Simulation summary

formula	symmetry	functional	net magnetic moment μ [μ_B/atom]
Cr4AgHgSe8	F-43m	optPBE-vdW	0.8